Mo1 Pd1 Rh7 (Imm2)
functional: MACE-MPA-0 (machine-learned potential)
ΔH$_{f}$: -0.09 eV atom⁻¹